Ta₄Nb₃Re (P4/mmm)
functional: r2SCAN
Ta 5d orbital occupancy per atom: 3.9
E_F-referenced center of mass of the occupied Ta 5d partial DOS: -1.92 eV
Nb 4d orbital occupancy per atom: 4.3
E_F-referenced center of mass of the occupied Nb 4d partial DOS: -1.73 eV
Re 5d orbital occupancy per atom: 6.0
E_F-referenced center of mass of the occupied Re 5d partial DOS: -2.58 eV

Mg₂Rh₅GaB₂ (P4/mbm)
functional: r2SCAN
B 2p orbital occupancy per atom: 2.4
E_F-referenced center of mass of the occupied B 2p partial DOS: -4.64 eV